Computed values

Compound  Symmetry  System  Theory  Remark  Electronic density of states near the Fermi level (within about 0.4 eV) [states/eV per atom]
IrNi  #123  -  DFT (r2SCAN)  -  1.268
Al2Ti5C3 MAX phase  -  Pb substitutional on Al, 16.7% Pb doping  DFT (LDA)  -  0.349
Li3Mg3Hg2  P-6m2  neutral Li-on-Mg antisite, 24-atom cell  DFT (PBE)  doubtful  0.352
Cd3Os4Si3  #12  neutral vacancy on the Si sublattice (next to 2 Cd, 5 Os and 5 Si), supercell of 30 atoms  DFT (r2SCAN)  -  0.622